Computed values

diamond cubic Si (Fd3̄m), defect pair of a Ge substitutional and a N substitutional, net spin 1 μB at charge 0 and 0 μB at charge -1
functional: HSE06 + one-dimensional multiphonon theory
remark: from an extrapolated curve; other routes probably dominate; such values missed their lab check badly, and real capture can be far faster
direct multiphonon hole capture cross-section at room temperature, charge state -1: 3.1e-17 cm²
direct multiphonon hole capture cross-section at 150 K, charge state -1: 5.6e-19 cm²
direct multiphonon hole capture cross-section at 450 K, charge state -1: 2e-16 cm²
direct multiphonon rate coefficient for hole capture at room temperature into the defect with initial charge q = -1: 4.8e-10 cm³/s
activation energy of the hole capture cross section near 300 K for charge state -1: 0.14 eV

cubic Sc2O3 (Ia-3), Zr on Sc's site, on the Sc site with 6 O neighbours at a mean 2.12 Å, net spin 1 μB at charge 0 and 0 μB at charge -1
functional: DD-r2SCAN + one-dimensional multiphonon theory with HSE06 coupling
remark: one charge is never the lowest (negative U); such values missed their lab check badly, and real capture can be far faster
electron trapping cross-section at room temperature, direct multiphonon mechanism, trap charge 0 before capture: 2.8e-15 cm²